Computed values

Formula & Space group & Method & Result \\
\hline
BiInPt₆ & #123 & HSE06 & theoretical band gap with spin-orbit coupling 0.00 eV \\
V₄Mn₅O₁₂ & #15 & r2SCAN+U & volume 11.1 Å³/atom \\
Mn₂YBC & #8 & r²SCAN & formation energy -0.34 eV/atom \\
FeBiBa₂Se₅ & #62 & r²SCAN & Curie Weiss temperature -70 K \\
C₈H₇O₂RbTe & #14 & r2SCAN+rVV10 shifted to the HSE06 gap & refractive index at 589 nm (at 16° from a) 1.80; refractive index at 589 nm (at 10° from c) 2.00; refractive index at 589 nm (along b) 2.20 \\
ZnPt₃ & #139 & r²SCAN & absorption of a small sphere in water (400 to 700 nm) 12 μm²/μm³; absorption of a small sphere in water (700 to 1350 nm) 2.8 μm²/μm³ \\
Sr3CaPt2 & C2/m & r²SCAN & field gradient Vzz (Ca) -0.41 ×10²¹ V/m²; field gradient's asymmetry (Ca) 0.18; quadrupole coupling size (Ca) 0.409 MHz; highest NQR line (Ca) 0.087 MHz \\
ZrTe₃ & #11 & r2SCAN+rVV10 & bulk modulus 33 GPa \\
CuPtMo₃N & #198 & r²SCAN & nearest neighbours (Mo–N) 2.10 Å; nearest neighbours (Pt–Cu) 2.52 Å \\
Zn₅RhNi₄ & #123 & r²SCAN & interband ε2 (0.5 eV) 57; interband ε2 (0.75 eV) 42; interband ε2 (1 eV) 32; interband ε2 (1.25 eV) 24; interband ε2 (1.5 eV) 21; interband ε2 (2 eV) 15 \\
Ti₂CaSrGe₂O₁₀ & #4 & r²SCAN & mean Bader basin volume (Sr) 16.2 Å³; mean Bader basin volume (Ca) 12.1 Å³; mean Bader basin volume (Ti) 6.8 Å³; mean Bader basin volume (Ge) 7.8 Å³; mean Bader basin volume (O) 14.2 Å³ \\
Zn₆IrRu & #25 & r²SCAN & mean Bader charge (Ru) -0.64 e; mean Bader charge (Ir) -1.07 e; mean Bader charge (Zn) 0.29 e \\
Hf₃SrN₄ & #194 & r²SCAN & wavelength (dip in reflectance) 450 nm; reflectance (dip in reflectance) 9 % \\
Y₃NaSiS₇ & #173 & r²SCAN & r2SCAN gap without the coupling 2.59 eV \\
Be₄PuH₁₂ & #204 & r2SCAN shifted to the HSE06 gap & onset of direct absorption at 10 per μm 4.18 eV; direct absorption at 589 nm 0.00 per μm; efficiency of an ideal solar cell 0.5 μm thick by direct absorption 0.9 % \\
Ga₃Ir₄ZrLa₂ & #115 & r²SCAN & theoretical band gap with spin-orbit coupling 0.00 eV \\